- BeZnGe2N4 [I-4]: r²SCAN harmonic mean of the directional hole effective masses 0.525 m0
- NaMgIrH6 [F-43m]: TASK (remark: doubtful) harmonic mean of the directional hole effective masses 1.959 m0
- Cd₄ZnS₅ [I4̄m2]: PBEsol harmonic mean of the directional hole effective masses 0.294 m0, G_Hill 19.88 GPa, polycrystalline Young's modulus (Hill) 54.06 GPa, C11 96.51 GPa, C12 38.15 GPa
- CsAg₂F₃ [Immm]: MS1 (remark: doubtful) harmonic mean of the directional hole effective masses 2.095 m0
- InAlS3 [R3m]: rev-vdW-DF2 (remark: doubtful: two programs disagree under rev-vdW-DF2) harmonic mean of the directional hole effective masses 1.552 m0
- CaSn2O5 [C2/c]: r²SCAN+D3(BJ)-ATM harmonic mean of the directional hole effective masses 2.253 m0
- YAlO₃ [Imma]: r²SCAN (remark: doubtful) harmonic mean of the directional hole effective masses 1.023 m0
- Rb₂Sc₂F₄Br₃Cl [I4mm]: HSE06 harmonic mean of the directional hole effective masses 1.540 m0, G_Hill 21.96 GPa, polycrystalline Young's modulus (Hill) 55.84 GPa, highest zone-center phonon frequency of the computed cell 549.9 cm^-1, energy of mixing ΔE_mix (reference states: RbScF₂Cl₂ and RbScF₂Br₂, both in space group P4/mmm) 1.916 meV atom⁻¹, Poisson's ratio (Hill) 0.272
- Ba₂AgO₂F [R3̄m]: LDA+U (remark: doubtful) harmonic mean of the directional hole effective masses 2.598 m0
- Hf₃Te₂SH₃Br₃ [Cm]: rVV10 (remark: doubtful) harmonic mean of the directional hole effective masses 0.700 m0
- CuC₂N₃ [Cmcm]: optB88-vdW (remark: doubtful) harmonic mean of the directional hole effective masses 1.015 m0
- Y₂Se₂S [P1̄]: LDA harmonic mean of the directional hole effective masses 0.493 m0
- Ca₂ScO₃Cl [P4/nmm]: r²SCAN harmonic mean of the directional hole effective masses 1.572 m0
- Ba₂AuInO₄ [P4/mmm]: r²SCAN (remark: doubtful: two programs disagree under PBEsol) harmonic mean of the directional hole effective masses 0.859 m0
- CsMgAuSe₂ [Cmme]: r²SCAN (remark: doubtful) harmonic mean of the directional hole effective masses 0.557 m0
- BaPbSe₂ [R3̄m]: r²SCAN harmonic mean of the directional hole effective masses 0.403 m0
- In₂Ga₂SSe₃ [Cm]: LDA harmonic mean of the directional hole effective masses 0.162 m0, G_Hill 17.89 GPa, polycrystalline Young's modulus (Hill) 45.09 GPa, Poisson's ratio (Hill) 0.260
- Al₄SbAsBi₂ [I4̄]: WC harmonic mean of the directional hole effective masses 0.096 m0
- LaInSe₂ [R3̄m]: r²SCAN harmonic mean of the directional hole effective masses 0.306 m0
- B₃N₂P [Imm2]: r²SCAN (remark: doubtful) harmonic mean of the directional hole effective masses 0.354 m0
- Sn₃S₅Se [R3]: LDA harmonic mean of the directional hole effective masses 0.525 m0, G_Hill 25.07 GPa, polycrystalline Young's modulus (Hill) 62.53 GPa, C11 135.7 GPa, C12 36.38 GPa
- Cs₂MgI₄ [I4/mmm]: AK13 (remark: doubtful) harmonic mean of the directional hole effective masses 1.295 m0
- SnSiO₄ [P2/c]: WC (remark: doubtful) harmonic mean of the directional hole effective masses 1.983 m0
- Bi2AsSeS [C2/m]: r²SCAN harmonic mean of the directional hole effective masses 0.319 m0, highest zone-center phonon frequency of the computed cell 288.3 cm^-1, energy of mixing ΔE_mix (reference states: Bi₂AsS₂ and Bi₂AsSe₂, both in space group C2/m) -1.075 meV atom⁻¹